{"compound": "YbAu4", "space_group": "I4/m, #87", "system": "(121) face, terminated by YbAu4 over YbAu4", "method": "r²SCAN", "local magnetic moment of the topmost Yb atoms [μB]": 0.25}